When Ni3Li5N3 (P-62m, #189) is calculated with r²SCAN, the T_vis of a 10 nm film is 48 %.

When Sr6GeN2 (C2/m) is calculated with r2SCAN+rVV10, the nearest-neighbour Sr–N distance is 2.51 Å and the nearest-neighbour Sr–Ge distance is 3.14 Å.

We ran r²SCAN on Al4Zn3AuY2 (P-4m2, #115) and found that its Vzz(Au) is -12.9 ×10²¹ V/m², its η of the EFG at Au is 0.00, its size of the Au NMR quadrupolar coupling CQ is 171 MHz and its maximum gold nuclear quadrupole resonance (NQR) frequency is 85.5 MHz.

We ran r²SCAN on Ba4KF10 (I4/m, #87) and found that its spin-wave exchange stiffness D is 500 meV Å² and its exchange stiffness coefficient is 0.67 pJ/m.

We ran HSE06 on a pair made of substitutional carbon on the arsenic site and substitutional beryllium on the boron site (C_As–Be_B) in c-BAs and found that its pairing energy for (Be_B-C_As) (q = -1) from Be_B (q = -1) + C_As (q = -1) + h⁺ (energy released on pairing) is 0.33 eV and its pairing energy for (Be_B-C_As) (q = -2) from Be_B (q = -1) + C_As (q = -1) (energy released on pairing) is -0.13 eV.

We ran r2SCAN+rVV10 on AuCl3 (P21/c) and found that its Vzz(Au) is -6.40 ×10²¹ V/m², its η of the EFG at Au is 0.90, its size of the Au NMR quadrupolar coupling CQ is 84.7 MHz and its maximum gold nuclear quadrupole resonance (NQR) frequency is 47.7 MHz.

When Sr2CaMg2 (P21/m) is calculated with r²SCAN, the intraband plasma frequency is 2.36 eV, the Fermi-surface rms average of vF is 3.42 ×10⁵ m/s, the ρλ is 34.0 ×10⁻¹⁶ Ω m², the lowest free-carrier plasma energy is 1.94 eV, the plasma frequency along the direction where it is highest is 2.61 eV and the ρ0λ along the best axis is 27.1 ×10⁻¹⁶ Ω m².

When Tb2CoS2O14Te2 (P-1, #2) (T/K = 300) is calculated with r2SCAN+U, the frequency at 90% cumulative lattice thermal conductivity for 100 nm grains is 197 cm⁻¹.

When V5Ba5O14 (C2/m, #12) is calculated with HSE06, the calculated Eg (direct) is 1.04 eV.

When In2AuBa8 (C2/m, #12) is calculated with r²SCAN, the nearest-neighbour Ba–Au distance is 3.44 Å and the nearest-neighbour Ba–In distance is 3.56 Å.

We ran r²SCAN on IrRhY (Imma, #74) and found that its Vzz(Ir) is -18.8 ×10²¹ V/m² and its η of the EFG at Ir is 0.17.

We ran r2SCAN with spin–orbit coupling on Cu2Rh2Fe (R-3m, #166) and found that its m_orb(Fe) for M ∥ c is 0.067 μ_B, its m_orb(Rh) for M ∥ c is 0.045 μ_B, its orbital moment per Fe atom (M ∥ a) is 0.054 μ_B, its orbital moment per Rh atom (M ∥ a) is 0.069 μ_B and its orbital moment per Cu atom (M ∥ a) is 0.002 μ_B.

When substitutional niobium on the uranium site (Nb_U) in double perovskite UMgSr2O6 (growth conditions giving the lowest defect formation energy) is calculated with r2SCAN with HSE06 band edges, the defect formation energy of the 0 charge state for EF at the valence band edge is 1.38 eV and the defect formation energy of the -1 charge state for EF at the valence band edge is 2.41 eV.

We ran r²SCAN on Ir6MnTi5 (P2/m, #10) and found that its η of the EFG at Mn is 0.07.

When V2HfLi3Se6 (C2/m, #12) is calculated with HSE06, the calculated band-gap energy is 1.18 eV.

When Au2Y2Si3 (Cmcm, #63) is calculated with r²SCAN, the Vzz(Au) is -10.3 ×10²¹ V/m², the η of the EFG at Au is 0.11, the size of the Au NMR quadrupolar coupling CQ is 137 MHz and the maximum gold nuclear quadrupole resonance (NQR) frequency is 68.4 MHz.